Simulation summary

Task: estimate the PBEsol against the same mixture relaxed again result for HfMnZn2 (P21/m) (compare: mixture).
Answer: E(compound) − E(competing-phase mixture) in PBEsol -33 meV/atom

Task: estimate the r2SCAN+U result for Sr₂CuSbO₆ (No. 225).
Answer: E_f -2.1 eV atom⁻¹